PBE+U gives Rb2LiFe3F12 in C2/m a largest spin moment on one atom of 4.420 μB.
DFT (PBE) predicts that NiCoMn2 in Pmmm has a largest spin moment on one atom of 2.522 μB.
DFT (PBE) predicts that MnPbTe2 in C2/m has a largest spin moment on one atom of 4.188 μB.
r2SCAN meta-GGA gives PtCoLiO4 in Imma a largest spin moment on one atom of 0.000 μB.